| formula | symmetry | case | functional | remark | result |
|---|---|---|---|---|---|
| 3C-SiC | F-43m | Mo on Si's site, charge +2, no free-carrier scattering | r²SCAN + T-matrix and Boltzmann transport | this method missed its lab check on dopants that give free carriers; the defect's scattering is probably a little low; may not be converged in the phonon mesh | threshold defect concentration (lowering the lattice thermal conductivity at 300 K by 10%) 2.4e+18 cm⁻³; threshold defect concentration (lowering the lattice thermal conductivity at 300 K by 50%) 5.3e+19 cm⁻³ |
| (0001) face of beta-Si₃N₄ covered with 6.0 OH and 6.0 NH per nm² | - | ordered monolayer of the silanetriol C18H40O3Si (O-H* + R-Si(OH)3 → O-Si(OH)2R* + H2O, R = octadecyl), 4 molecules/nm², 2 per cell | rev-vdW-DF2 | this kind of calculation missed its lab check; such changes were mostly too negative; the silanes aren't cross-linked | change in work function on coating (the step in the vacuum level, with no band bending) -1.43 eV |
| amorphous InGaZnO4 (cooled at 3 K/ps) | - | O atom (bonded to 2 In, 1 Ga and 1 Zn; 2.51 Å from the defect) at an O vacancy holding two H (charge 0; as two H on metals; the missing O was bonded to 2 In, 1 Ga and 1 Zn; nearest metals Ga at 1.7 Å, Zn at 2.0 Å, In at 2.2 Å, In at 2.6 Å and Zn at 3.3 Å) | r2SCAN | such values missed their lab check; a learned potential made the glass | quadrupole coupling C_Q of ¹⁷O 2.27 MHz; field-gradient asymmetry η 0.35 |
| amorphous InGaZnO_x (In/Ga/Zn molar ratio 5/1/3) | - | In atom (with a share of the trapped electrons; neighbours O at 2.11, 2.16, 2.20 and 2.42 Å; nearest metal In at 2.92 Å; 1.77 Å from the defect) at an O vacancy (charge 0; the missing O was bonded to 3 In and 1 Zn; nearest metals In at 1.7 Å, In at 1.8 Å, In at 2.7 Å, Zn at 2.7 Å and In at 3.6 Å) | r²SCAN ΔSCF | not checked against measurements; a learned potential made the glass | core-level In 3d binding-energy shift (relative to its element's mean in the defect-free film) -0.17 eV |
| the gas-phase reaction Al(OEt)3 + H2O → Al(OH)(OEt)2 + EtOH | - | - | transition-state theory on PBE0-D3(BJ) | not checked against measurements; the saddle lies below the separated products; the reactants first form a complex; the barrier from the reactants' complex may be much higher; at the collision or kT/h limit | log10 of the rate per molecule in s⁻¹ under 100 Pa of the co-reactant (400 °C) 6.9 |
| YSi | Cmcm, No. 63 | - | PBEsol + defect scattering theory | not checked against measurements; it's magnetic in only some functionals | residual resistivity per at.% of excess Y (dilute limit, with Si vacancy as the compensating defect) 129 μΩ cm |
| gaseous SiCl(NH2)2 | - | name: diamidochlorosilicon | ωB97M-V without VV10//ωB97X-D3(BJ) | - | dipole moment 2.19 D |
| amorphous InGaZnO_x (In/Ga/Zn molar ratio 5/1/6) | - | O atom (bonded to 2 In and 2 Zn at 2.07 to 2.19 Å), quenched sample no. 2, free of defects | r²SCAN with semicore states | such values missed their lab check; a learned potential made the glass | quadrupole coupling C_Q of ¹⁷O -3.54 MHz |
| second transition state in the aqueous cleavage of the Si-Si bond of Si(OH)3-SiH3 (a cluster model of silicon) by water (helped by ethylenediamine) | - | 3 further explicit waters, etchant at 1 mol/L, associative path; at this point: Si-Si breaks | B3LYP-D4/C-PCM | - | Si-Si distance (bond to the leaving group) 2.936 Å; magnitude of the imaginary frequency 181 cm-1 |
| Cu₃Al | Pmmn, No. 59 | aluminum interstitial (Alᵢ), open-site interstitial, not a dumbbell, lowest such configuration found, a < b | r2SCAN | - | relaxation volume (128-site supercell) 25.1 Å³ |
| C dangling bond (backed by three Si, a C adatom over a second-layer C) near the interface of nitrided SiO2 on the polar faces of 4H-SiC | - | 0.4 Å into the amorphous SiO2 from interface 1, the Si face, (0001), of 4H-SiC against nitrided SiO2 | TASK | one site in one model; the same calculation in HSE06 missed its lab check | transition level above valence band of 4H-SiC (+1/0) 2.09 eV; transition level above valence band of 4H-SiC (0/-1) 2.79 eV |
| pair of neutral P and Ir atoms in vacuum | - | energetically most favorable electronic state identified | scalar-relativistic r²SCAN | - | highest occupied orbital energy (2 Å apart) -5.11 eV |
| RuH(PF₂)(PF₃)(a) → RuH(PF₂)(a) + PF₃(a) on the ruthenium (0001) surface | - | - | RPBE//rev-vdW-DF2 | this method puts whole depositions too far uphill | reaction energy (each species adsorbed separately) -0.08 eV |
| Si(111) with a single fluorine atom chemisorbed on each first-layer silicon atom | - | etch step (*Si)2SiF2 + H2O(g) → (*Si)SiF2(OH) + *SiH (H2O breaking the Si-Si back bond; once the site has reacted with 1 F2), cell area 1.15 nm² | rev-vdW-DF2//r²SCAN+rVV10 | r2SCAN+rVV10 missed its lab check on barriers; a higher saddle may lie on the way; an adsorbed atom starts beneath the surface; other bonds change too; the saddle covers only a later part of the step; the saddle covers only part of the step | reverse barrier 1.32 eV |
| gas-phase ion-pair process e⁻ + Hf(NH₂)₃ → Hf(NH₂)₂⁺ + NH₂⁻ + e⁻ | - | - | B2GP-PLYP-D3(BJ)//ωB97X-D3(BJ) | not checked against measurements | thermochemical threshold energy at 0 K 9.92 eV |
| polar orthorhombic Hf₀.₅Zr₀.₅O₂ (space group 29) with cation-site Y at 6.25% and compensating O vacancies on 1.56% of the O sublattice | - | single-domain (001) epitaxial film at 0% in-plane biaxial strain, single Hf₁₅Zr₁₅Y₂O₆₃ SQS, 1 ∥ long axis, 3 ∥ polarization defined relative to the fluorite phase | LDA | not checked against measurements | elastic constant C11 395 GPa; elastic constant C22 390 GPa; elastic constant C33 380 GPa; elastic constant C23 134 GPa; elastic constant C13 133 GPa; elastic constant C12 166 GPa |